Simulation summary

| Compound | Space group | System | Theory | Biaxial modulus (at small strain) [GPa] |
|---|---|---|---|---|
| scandium trialuminide | Pm-3m | L1₂, equal biaxial tensile strain within (111), zero stress normal to the plane | DFT (r2SCAN) | 234 |